First-principles data

Calculations on the (001) surface of Sr₂NbO₄ [No. 139] with r2SCAN meta-GGA (remark: on (001), next to O and Sr) yield a H₂ dissociation barrier starting from the gas-phase molecule at the r2SCAN level of 0.057 eV, a r²SCAN transition state energy for dissociative chemisorption of H₂ of 0.06 eV and a final-state energy for H₂ dissociation onto adjacent sites (r2SCAN) of -0.05 eV.
With r2SCAN meta-GGA, we obtain for the (001) surface of Bi2CuO4 [P4/ncc] (remark: on (001), next to Cu and O) a H₂ dissociation barrier starting from the gas-phase molecule at the r2SCAN level of 0.918 eV, a final-state energy for H₂ dissociation onto adjacent sites (r2SCAN) of 0.45 eV and a r²SCAN transition state energy for dissociative chemisorption of H₂ of 0.92 eV.
Calculations on the (0001) surface of ZnHfO₃ [No. 148] with r2SCAN meta-GGA (remark: on (0001), nearest to O and Zn) yield a H₂ dissociation barrier starting from the gas-phase molecule at the r2SCAN level of 0.718 eV, a dissociation barrier of adsorbed H₂ (r2SCAN) of 0.81 eV, a r²SCAN transition state energy for dissociative chemisorption of H₂ of 0.72 eV and a final-state energy for H₂ dissociation onto adjacent sites (r2SCAN) of 0.13 eV.
Calculations on the (101̄4) surface of ZrGa₈C₇ [No. 166] with r2SCAN meta-GGA (remark: on (10−14), next to C and Zr) yield a H₂ dissociation barrier starting from the gas-phase molecule at the r2SCAN level of 0.529 eV, a dissociation barrier of adsorbed H₂ (r2SCAN) of 0.63 eV, a r²SCAN transition state energy for dissociative chemisorption of H₂ of 0.53 eV and a final-state energy for H₂ dissociation onto adjacent sites (r2SCAN) of 0.03 eV.
Calculations on the (100) surface of CdIn₅O₈ [No. 216] with r2SCAN meta-GGA (remark: on (100), next to In and O) yield a H₂ dissociation barrier starting from the gas-phase molecule at the r2SCAN level of 0.612 eV and a r²SCAN transition state energy for dissociative chemisorption of H₂ of 0.61 eV.
Calculations on the (112̄0) surface of HgCdTeSe [No. 160] with r2SCAN meta-GGA (remark: on (11−20), next to Hg and Se) yield a H₂ dissociation barrier starting from the gas-phase molecule at the r2SCAN level of 1.062 eV, a final-state energy for H₂ dissociation onto adjacent sites (r2SCAN) of 0.57 eV and a r²SCAN transition state energy for dissociative chemisorption of H₂ of 1.06 eV.
With the study of a molecule's splitting in DFT (r2SCAN, on a path from the gas that only a learned potential relaxed), we obtain for the (101) surface of WBe₁₂ [No. 139] (remark: on the first side of (101)) a H₂ dissociation barrier starting from the gas-phase molecule at the r2SCAN level of 0 eV.
Calculations on the (112) surface of CoIr₃ [No. 139] with r2SCAN meta-GGA (remark: on (112), nearest to Ir) yield a H₂ dissociation barrier starting from the gas-phase molecule at the r2SCAN level of 0.01 eV, a r²SCAN transition state energy for dissociative chemisorption of H₂ of 0.01 eV and a final-state energy for H₂ dissociation onto adjacent sites (r2SCAN) of -1.07 eV.
Calculations on the (201̄) surface of Ca₃PdGe₃ [No. 12] with r2SCAN meta-GGA (remark: on (20−1), next to Ca and Pd) yield a H₂ dissociation barrier starting from the gas-phase molecule at the r2SCAN level of 0.436 eV, a dissociation barrier of adsorbed H₂ (r2SCAN) of 0.53 eV, a r²SCAN transition state energy for dissociative chemisorption of H₂ of 0.44 eV and a final-state energy for H₂ dissociation onto adjacent sites (r2SCAN) of 0.41 eV.
With the study of a molecule's splitting in DFT (r2SCAN, on a path from the gas that only a learned potential relaxed), we obtain for the (010) surface of TaNb₂W₂ [No. 63] (remark: on the Nb side of (010)) a H₂ dissociation barrier starting from the gas-phase molecule at the r2SCAN level of 0 eV.
With r2SCAN meta-GGA, we obtain for the (001) surface of stannite-type Cu₂MgSnS₄ (remark: on (001), next to Cu and S) a H₂ dissociation barrier starting from the gas-phase molecule at the r2SCAN level of 1.598 eV and a final-state energy for H₂ dissociation onto adjacent sites (r2SCAN) of 1.57 eV.
Calculations on the (110) surface of LiCuIn₄ [No. 140] with r2SCAN meta-GGA (remark: on the second side of (110), next to Cu) yield a H₂ dissociation barrier starting from the gas-phase molecule at the r2SCAN level of 0.66 eV, a dissociation barrier of adsorbed H₂ (r2SCAN) of 0.73 eV and a r²SCAN transition state energy for dissociative chemisorption of H₂ of 0.66 eV.